First-principles data

PtCuOSe (R3m) (-1.5% biaxial strain parallel to (10$\bar{1}$0)) was studied in PET-OMAD-S (machine-learned potential), where its volume per atom equals 13.9 Å^3/atom.

Within PBEsol, HfTiV$_2$O$_8$ (Pm) (+2.4% biaxial strain parallel to (010)) is found to have a maximum local spin moment of 0.923 Bohr magnetons.